First-principles data

| Crystal | Symmetry | Case | Method | Theoretical band gap [eV] | experimental value |
|---|---|---|---|---|---|
| cubic KNbO3 | - | +2.4% strain along the [111] axis, no transverse cell relaxation | GW (G₀W₀@PBE) | 2.25 | - |
| cubic perovskite SrSnO3 | - | at a pressure of 7.5 GPa | WC | 1.47 | SrSnO3 (perovskite, Pnma) at ambient pressure: optical gap 4.06 eV |
| hexagonal ordered InSe0.5S0.5 | P-6m2 | - | HSE06@PBE | 1.15 | - |
| orthorhombic Ga1 N1 | Fmm2 | at a pressure of 1.5 GPa | HSEsol | 1.73 | Ga1 N1 (2H, P63mc) at ambient pressure: band gap 3.39 eV (direct) |
| trigonal Al2 Hf1 Mg1 O6 | P-3m1 | - | WC | 2.27 | - |
| MoS2 | - | sheet, on the lattice of MoSe2 | LDA | 0.90 | - |
| cubic HfO2 | Fm-3m | - | GW (G₀W₀@LDA) | 5.61 | HfO2 (phase not stated): band gap 5.8 eV (approximate value) |
| trigonal Al2 As1 Ga1 P2 | P3m1 | uniaxial [11-20] strain of +2% | GW (G₀W₀@LDA) | 1.33 | - |
| AlB4N5 | R3m | -1% biaxial strain in the (10-10) plane | GFN1-xTB (tight binding) | 1.22 | - |
| tetragonal Pb3 Sn2 Te6 Zn1 | P4mm | - | PBEsol | 0.00 | - |
| hexagonal Na3Sb | P63/mmc | - | HSE06@PBE | 1.02 | band gap 1.1 eV (hexagonal, Na3As type, n-type) |
| V2HfTa2C5 | Immm | -1.6% biaxial strain in the (010) plane | PBE | 0.00 | - |